Relaxed structures from a DFT study of atomic Si adsorbed on Ni-terminated δ-Ni2Si(100) (axes b < a < c) precovered with 2.9 PF3 per nm²

They can include metastable forms and reference structures, such as a clean host or a free molecule. Learned potentials proposed many of the starting structures, and made any amorphous part.

A slab (F9Ni48P3Si25), relaxed in rev-vdW-DF2 with the first 32 atoms held:
85
Lattice="10.2355 0 0 -0.551 10.2207 0 0 0 22.5" pbc="T T F"
Ni 0.311 1.679 6
Ni 7.85 4.234 6
Ni 5.154 6.789 6
Ni 2.457 9.344 6
Ni 4.737 0.949 6.646
Ni 2.041 3.504 6.646
Ni 9.58 6.059 6.646
Ni 6.883 8.614 6.646
Si 9.008 0.055 6.872
Si 6.311 2.61 6.872
Si 3.615 5.165 6.872
Si 0.918 7.72 6.872
Si 2.542 1.332 7.232
Si -0.155 3.887 7.232
Si 7.384 6.443 7.232
Si 4.687 8.998 7.232
Ni 8.507 2.226 7.459
Ni 5.81 4.782 7.459
Ni 3.114 7.337 7.459
Ni 0.417 9.892 7.459
Ni 6.777 0.401 8.104
Ni 4.081 2.956 8.104
Ni 1.384 5.511 8.104
Ni 8.923 8.067 8.104
Ni 0.762 2.154 8.508
Ni 8.3 4.709 8.508
Ni 5.604 7.264 8.508
Ni 2.907 9.819 8.508
Ni 9.268 0.329 9.154
Ni 6.571 2.884 9.154
Ni 3.874 5.439 9.154
Ni 1.178 7.994 9.154
Si 2.297 3.774 9.31
Si 9.839 6.328 9.304
Si 7.142 8.892 9.33
Si 4.999 1.225 9.358
Si 8.73 2.459 9.8
Si 6.037 5.021 9.795
Si 3.358 7.578 9.765
Si 0.632 10.14 9.774
Ni 2.775 1.584 9.929
Ni 0.081 4.131 9.907
Ni 7.622 6.696 9.907
Ni 4.929 9.249 9.938
Ni 1.833 5.973 10.541
Ni 7.176 0.839 10.584
Ni 4.498 3.388 10.58
Ni 9.348 8.524 10.598
Ni 2.476 9.37 10.934
Ni 0.346 1.688 11.066
Ni 7.885 4.268 11.052
Ni 5.173 6.836 11.062
Ni 2.015 3.502 11.533
Ni 9.553 6.018 11.518
Ni 4.695 0.924 11.597
Ni 6.9 8.599 11.56
Si 3.56 5.134 12.137
Si 0.845 7.629 12.12
Ni 8.479 2.203 12.244
Si 6.235 2.546 12.244
Si -0.167 3.862 12.234
Si 7.374 6.433 12.222
Si 8.42 10.204 12.243
Si 2.516 1.369 12.265
Ni 5.8 4.767 12.256
Ni 3.097 7.35 12.326
Si 4.722 8.986 12.264
Ni 0.435 9.872 12.338
Ni 1.348 5.482 12.879
Ni 6.778 0.382 12.978
Ni 4.032 2.99 12.976
Ni 8.93 7.994 12.984
Si 2.416 9.287 13.446
P 6.743 0.259 15.046
P 3.724 3.282 15.014
P 9.15 7.602 15.018
F 2.793 4.499 15.43
F 0.202 6.786 15.461
F 6.347 9.06 15.725
F 5.453 0.716 15.835
F 8.087 6.726 15.786
F 7.814 1.035 15.904
F 3.012 2.182 15.891
F 4.932 3.607 15.975
F 9.284 8.779 16.059

A slab (F9Ni48P3Si25), relaxed in rev-vdW-DF2 with the first 32 atoms held:
85
Lattice="10.2355 0 0 -0.551 10.2207 0 0 0 22.5" pbc="T T F"
Ni 0.311 1.679 6
Ni 7.85 4.234 6
Ni 5.154 6.789 6
Ni 2.457 9.344 6
Ni 4.737 0.949 6.646
Ni 2.041 3.504 6.646
Ni 9.58 6.059 6.646
Ni 6.883 8.614 6.646
Si 9.008 0.055 6.872
Si 6.311 2.61 6.872
Si 3.615 5.165 6.872
Si 0.918 7.72 6.872
Si 2.542 1.332 7.232
Si -0.155 3.887 7.232
Si 7.384 6.443 7.232
Si 4.687 8.998 7.232
Ni 8.507 2.226 7.459
Ni 5.81 4.782 7.459
Ni 3.114 7.337 7.459
Ni 0.417 9.892 7.459
Ni 6.777 0.401 8.104
Ni 4.081 2.956 8.104
Ni 1.384 5.511 8.104
Ni 8.923 8.067 8.104
Ni 0.762 2.154 8.508
Ni 8.3 4.709 8.508
Ni 5.604 7.264 8.508
Ni 2.907 9.819 8.508
Ni 9.268 0.329 9.154
Ni 6.571 2.884 9.154
Ni 3.874 5.439 9.154
Ni 1.178 7.994 9.154
Si 2.297 3.775 9.31
Si 9.841 6.33 9.308
Si 7.141 8.892 9.33
Si 4.998 1.223 9.356
Si 8.733 2.461 9.796
Si 6.036 5.023 9.795
Si 3.354 7.575 9.769
Si 0.633 10.136 9.776
Ni 2.775 1.582 9.928
Ni 0.083 4.132 9.906
Ni 7.622 6.698 9.908
Ni 4.927 9.246 9.943
Ni 1.831 5.976 10.546
Ni 7.177 0.839 10.578
Ni 4.493 3.391 10.578
Ni 9.351 8.515 10.599
Ni 2.478 9.366 10.937
Ni 7.886 4.27 11.049
Ni 0.349 1.688 11.063
Ni 5.165 6.836 11.066
Ni 2.018 3.501 11.532
Ni 9.554 6.02 11.521
Ni 4.696 0.916 11.595
Ni 6.892 8.603 11.56
Ni 8.483 2.206 12.241
Si 6.239 2.549 12.198
Si -0.166 3.86 12.23
Si 3.555 5.13 12.169
Si 7.368 6.433 12.218
Si 0.832 7.618 12.181
Si 8.422 10.207 12.216
Si 2.515 1.365 12.263
Ni 5.797 4.767 12.252
Ni 3.09 7.348 12.339
Si 4.725 8.984 12.281
Ni 0.433 9.866 12.329
Ni 1.347 5.473 12.885
Ni 6.787 0.398 12.978
Ni 4.041 2.977 12.97
Ni 8.91 8 12.984
Si 2.42 9.297 13.45
P 6.894 0.528 15.048
P 3.724 3.201 15.011
P 8.988 7.576 15.019
F 9.562 6.16 15.435
F 2.337 3.83 15.451
F 6.615 1.923 15.738
F 8.275 0.232 15.759
F 4.657 4.134 15.871
F 7.66 7.525 15.872
F 3.7 1.947 15.969
F -0.374 8.451 15.996
F 5.422 9.86 15.969

A slab (F9Ni48P3Si25), relaxed in rev-vdW-DF2 with the first 32 atoms held:
85
Lattice="10.2355 0 0 -0.551 10.2207 0 0 0 22.5" pbc="T T F"
Ni 0.311 1.679 6
Ni 7.85 4.234 6
Ni 5.154 6.789 6
Ni 2.457 9.344 6
Ni 4.737 0.949 6.646
Ni 2.041 3.504 6.646
Ni 9.58 6.059 6.646
Ni 6.883 8.614 6.646
Si 9.008 0.055 6.872
Si 6.311 2.61 6.872
Si 3.615 5.165 6.872
Si 0.918 7.72 6.872
Si 2.542 1.332 7.232
Si -0.155 3.887 7.232
Si 7.384 6.443 7.232
Si 4.687 8.998 7.232
Ni 8.507 2.226 7.459
Ni 5.81 4.782 7.459
Ni 3.114 7.337 7.459
Ni 0.417 9.892 7.459
Ni 6.777 0.401 8.104
Ni 4.081 2.956 8.104
Ni 1.384 5.511 8.104
Ni 8.923 8.067 8.104
Ni 0.762 2.154 8.508
Ni 8.3 4.709 8.508
Ni 5.604 7.264 8.508
Ni 2.907 9.819 8.508
Ni 9.268 0.329 9.154
Ni 6.571 2.884 9.154
Ni 3.874 5.439 9.154
Ni 1.178 7.994 9.154
Si 2.298 3.776 9.31
Si 9.841 6.33 9.308
Si 7.141 8.892 9.329
Si 4.998 1.223 9.356
Si 8.733 2.462 9.795
Si 6.036 5.024 9.795
Si 3.354 7.575 9.769
Si 0.633 10.135 9.776
Ni 2.776 1.582 9.928
Ni 0.083 4.133 9.905
Ni 7.622 6.698 9.907
Ni 4.926 9.246 9.943
Ni 1.831 5.976 10.546
Ni 7.178 0.839 10.577
Ni 4.493 3.391 10.578
Ni 9.352 8.515 10.599
Ni 2.478 9.366 10.938
Ni 7.885 4.271 11.049
Ni 0.35 1.687 11.064
Ni 5.165 6.836 11.067
Ni 2.019 3.502 11.531
Ni 9.554 6.02 11.521
Ni 4.697 0.915 11.595
Ni 6.891 8.604 11.56
Ni 8.483 2.207 12.239
Si 6.239 2.55 12.196
Si -0.166 3.86 12.229
Si 3.555 5.129 12.173
Si 7.366 6.434 12.216
Si 0.832 7.617 12.185
Si 8.423 10.207 12.213
Si 2.516 1.364 12.261
Ni 5.796 4.767 12.252
Ni 3.09 7.348 12.339
Si 4.726 8.985 12.284
Ni 0.434 9.865 12.33
Ni 1.347 5.472 12.886
Ni 6.789 0.4 12.979
Ni 4.04 2.976 12.969
Ni 8.908 7.999 12.984
Si 2.419 9.295 13.452
P 6.925 0.553 15.046
P 3.713 3.18 15.01
P 8.972 7.566 15.016
F 9.5 6.132 15.428
F 2.308 3.767 15.451
F 8.318 0.272 15.739
F 6.651 1.957 15.722
F 4.619 4.134 15.877
F 7.643 7.554 15.869
F 3.722 1.92 15.961
F -0.363 8.41 15.996
F 5.472 9.894 15.994

A slab (F9Ni48P3Si25), relaxed in rev-vdW-DF2 with the first 32 atoms held:
85
Lattice="10.2355 0 0 -0.551 10.2207 0 0 0 22.5" pbc="T T F"
Ni 0.311 1.679 6
Ni 7.85 4.234 6
Ni 5.154 6.789 6
Ni 2.457 9.344 6
Ni 4.737 0.949 6.646
Ni 2.041 3.504 6.646
Ni 9.58 6.059 6.646
Ni 6.883 8.614 6.646
Si 9.008 0.055 6.872
Si 6.311 2.61 6.872
Si 3.615 5.165 6.872
Si 0.918 7.72 6.872
Si 2.542 1.332 7.232
Si -0.155 3.887 7.232
Si 7.384 6.443 7.232
Si 4.687 8.998 7.232
Ni 8.507 2.226 7.459
Ni 5.81 4.782 7.459
Ni 3.114 7.337 7.459
Ni 0.417 9.892 7.459
Ni 6.777 0.401 8.104
Ni 4.081 2.956 8.104
Ni 1.384 5.511 8.104
Ni 8.923 8.067 8.104
Ni 0.762 2.154 8.508
Ni 8.3 4.709 8.508
Ni 5.604 7.264 8.508
Ni 2.907 9.819 8.508
Ni 9.268 0.329 9.154
Ni 6.571 2.884 9.154
Ni 3.874 5.439 9.154
Ni 1.178 7.994 9.154
Si 2.297 3.774 9.309
Si 9.839 6.329 9.304
Si 7.142 8.892 9.33
Si 4.999 1.225 9.358
Si 8.73 2.459 9.8
Si 6.037 5.021 9.795
Si 3.357 7.577 9.765
Si 0.632 10.139 9.774
Ni 2.775 1.583 9.928
Ni 0.081 4.131 9.906
Ni 7.623 6.697 9.907
Ni 4.929 9.249 9.939
Ni 1.832 5.973 10.542
Ni 7.176 0.839 10.584
Ni 4.498 3.388 10.581
Ni 9.349 8.524 10.598
Ni 2.476 9.37 10.935
Ni 0.347 1.687 11.066
Ni 7.885 4.269 11.052
Ni 5.172 6.836 11.062
Ni 2.015 3.502 11.531
Ni 9.553 6.018 11.518
Ni 4.696 0.924 11.598
Ni 6.9 8.599 11.56
Si 3.56 5.133 12.137
Si 0.844 7.628 12.122
Ni 8.479 2.203 12.243
Si 6.235 2.546 12.245
Si -0.167 3.862 12.233
Si 7.373 6.433 12.221
Si 8.421 10.203 12.24
Si 2.516 1.368 12.263
Ni 5.799 4.767 12.256
Ni 3.097 7.349 12.326
Si 4.723 8.986 12.266
Ni 0.435 9.871 12.339
Ni 1.348 5.482 12.88
Ni 6.781 0.383 12.978
Ni 4.03 2.989 12.976
Ni 8.929 7.992 12.984
Si 2.416 9.287 13.448
P 6.773 0.27 15.047
P 3.695 3.276 15.01
P 9.144 7.584 15.015
F 2.704 4.45 15.409
F 0.185 6.746 15.452
F 6.34 9.071 15.732
F 8.069 6.717 15.777
F 5.517 0.78 15.857
F 7.888 1.013 15.879
F 3.027 2.15 15.889
F 4.877 3.664 15.979
F 9.294 8.75 16.067

A slab (F9Ni48P3Si25), relaxed in rev-vdW-DF2 with the first 32 atoms held:
85
Lattice="10.2355 0 0 -0.551 10.2207 0 0 0 22.5" pbc="T T F"
Ni 0.311 1.679 6
Ni 7.85 4.234 6
Ni 5.154 6.789 6
Ni 2.457 9.344 6
Ni 4.737 0.949 6.646
Ni 2.041 3.504 6.646
Ni 9.58 6.059 6.646
Ni 6.883 8.614 6.646
Si 9.008 0.055 6.872
Si 6.311 2.61 6.872
Si 3.615 5.165 6.872
Si 0.918 7.72 6.872
Si 2.542 1.332 7.232
Si -0.155 3.887 7.232
Si 7.384 6.443 7.232
Si 4.687 8.998 7.232
Ni 8.507 2.226 7.459
Ni 5.81 4.782 7.459
Ni 3.114 7.337 7.459
Ni 0.417 9.892 7.459
Ni 6.777 0.401 8.104
Ni 4.081 2.956 8.104
Ni 1.384 5.511 8.104
Ni 8.923 8.067 8.104
Ni 0.762 2.154 8.508
Ni 8.3 4.709 8.508
Ni 5.604 7.264 8.508
Ni 2.907 9.819 8.508
Ni 9.268 0.329 9.154
Ni 6.571 2.884 9.154
Ni 3.874 5.439 9.154
Ni 1.178 7.994 9.154
Si 2.284 3.749 9.247
Si 4.994 1.206 9.333
Si 9.825 6.345 9.341
Si 7.142 8.893 9.341
Si 6.067 5.042 9.745
Si 3.349 7.595 9.745
Si 8.721 2.474 9.806
Si 0.652 10.114 9.816
Ni 2.773 1.562 9.925
Ni 0.075 4.151 9.887
Ni 7.622 6.702 9.95
Ni 4.921 9.249 9.948
Ni 4.607 3.344 10.521
Ni 7.17 0.847 10.579
Ni 1.732 6.05 10.61
Ni 9.33 8.498 10.582
Ni 5.207 6.852 11.021
Ni 0.313 1.689 11.06
Ni 7.818 4.305 11.101
Ni 2.518 9.261 11.13
Ni 1.985 3.467 11.459
Si 3.594 5.128 11.527
Ni 4.678 0.964 11.576
Ni 9.594 6.052 11.589
Ni 6.876 8.631 11.569
Si 8.951 0.025 12.211
Si 6.201 2.602 12.216
Si -0.181 3.867 12.173
Ni 0.417 9.862 12.248
Si 2.516 1.35 12.27
Ni 8.452 2.235 12.257
Si 7.388 6.466 12.285
Si 0.922 7.625 12.294
Si 4.672 8.984 12.272
Ni 5.732 4.854 12.436
Ni 3.188 7.188 12.489
Ni 3.949 3.145 12.894
Ni 6.719 0.416 12.967
Ni 8.928 8.08 12.982
Ni 1.484 5.347 13.053
Si 3.888 5.329 13.879
P 6.348 0.601 15.003
P 0.897 4.831 14.991
P 9.003 8.259 15.05
F 4.924 1.137 15.433
F 1.062 3.317 15.402
F 9.622 5.008 15.425
F 8.81 9.694 15.687
F 0.106 7.888 15.804
F 7.218 1.571 15.889
F 5.835 9.552 15.939
F 7.999 7.471 15.974
F 1.567 5.47 16.267
